DFT results

When Ca2PI (space group R-3m, rhombohedral) is calculated with evGW0 from PBE, the minimum direct band gap (evGW0) is 3.46 eV. When In2CuTe3I (space group Cm, monoclinic) is calculated with DFT-HSE06, the computed smallest direct band-gap energy E_g,dir is 1.33 eV. When Zn2SnS4 (space group I-42m) is calculated with DFT-r2SCAN, the enthalpy of formation is -0.73 eV atom⁻¹. When Ga2AgS3I (space group Cm, monoclinic) is calculated with DFT-HSE06, the computed E_g is 2.15 eV. We ran r²SCAN+rVV10 on vacancy-ordered double perovskite rubidium hexabromotitanate(IV) and found that its incompressibility is 18 GPa. When Ba2SbI (space group R-3m, rhombohedral) is calculated with r²SCAN+rVV10, the incompressibility is 24 GPa. Experiment gives Ag2GeS3 (Cmc21) a formation enthalpy of -198 kJ/mol (298 K, EMF). We ran DFT-r2SCAN on Ag2GeS3 (space group Cmc2_1, orthorhombic) and found that its enthalpy of formation is -0.30 eV atom⁻¹. When Bi2Rh3Se2 (space group C2/m, monoclinic) is calculated with DFT-r2SCAN, the enthalpy of formation is -0.37 eV atom⁻¹. We ran an optimally tuned hybrid with spin-orbit coupling on YInSe2 (space group R-3m) and found that its computed E_g is 1.38 eV. When Cu2SrGe2 (space group I4/mmm, tetragonal) is calculated with DFT-r2SCAN, the shear modulus μ is 48 GPa and the elastic modulus is 120 GPa. We ran DFT-r2SCAN on Rh5LaSi2 (space group Immm, orthorhombic) and found that its calculated density is 9.17 g/cm³, its energy relative to competing phases is 18 meV atom⁻¹, its cohesive energy is 5.90 eV atom⁻¹ and its electronic density of states at the Fermi level N(E_F) is 0.49 per eV per atom. Measurements on K2TiCl6 (Fm-3m) find a density of 2.4 g/cm³ (298 K). We ran r²SCAN+rVV10 on vacancy-ordered double perovskite potassium hexachlorotitanate and found that its calculated density is 2.48 g/cm³, its energy relative to competing phases is -80 meV atom⁻¹ and its cohesive energy is 3.78 eV atom⁻¹.